Mo [Im-3m], F-S pair (F off-centre on a vacant Mo site and S on Mo's site), 108-site supercell, 5.00 Å apart, on lattice sites 4.46 Å apart, sharing no host neighbours, F beside 5 Mo
functional: DFT-r2SCAN
change in total relaxation volume on association of the two defects: 0.2 Å^3
maximum host-atom displacement: 0.08 Å
Bader charge on F: -0.79 e
nearest F–Mo separation: 2.18 Å
offset Δr(F) from the lattice site: 1.05 Å
Bader charge on S: -1.03 e

cubic NiAl [#221], Cl_Ni–O_Ni pair (with O off-center), structure type: CsCl, supercell: 108 sites, pair distance: 2.65 Å, site-to-site distance: 2.86 Å, shared host neighbors: 2, O coordination: 4 Al + 1 Ni
functional: DFT-r2SCAN
change in total relaxation volume on association of the two defects: 0.7 Å^3
maximum host-atom displacement: 0.32 Å
Bader charge on Cl: -1.20 e
nearest Cl–Al separation: 2.34 Å
offset Δr(Cl) from the lattice site: 0.54 Å
Bader charge on O: -1.69 e